Pr₅Co₂B₆ in R3̄m; r2SCAN; R(450 nm) 57 %; R(550 nm) 57 %; R(633 nm) 54 %; R(650 nm) 53 %
PdCuZn in I4mm; r2SCAN; atomic volume 13 A^3/atom
Au₂ZnAl in P4mm; r2SCAN; real part of the relative permittivity at 633 nm -10; ε2 at 633 nm 22
SrAuSn₂ in P2₁/m; r2SCAN; nearest-neighbour Au–Sn distance 2.68 Å; nearest-neighbour Sr–Au distance 3.42 Å
Ti₄IrCu in P4/mmm; r2SCAN; atomic volume 15 A^3/atom
Mg₃Pt₁₂Al in P4/mmm; r2SCAN; unscreened Drude plasma frequency ħω_p 5.25 eV; smallest principal Drude plasma energy ħω_p 4.57 eV; lowest-energy plasmon 20.28 eV; plasmonic quality factor −ε1/ε2 at 633 nm 0.03; fraction of incident sunlight absorbed by an opaque specimen 33 %; light transmittance τv of a 10 nm layer 14 %
CaBi₂PtO₆ in R3; r2SCAN; n(O 2p) per atom summed over filled states 5.0; O 2p-band center vs. VBM (occupied states) -3.37 eV
C14H12CuN2O8S2 in P-1; r2SCAN+rVV10; calculated energy band gap 1.9 eV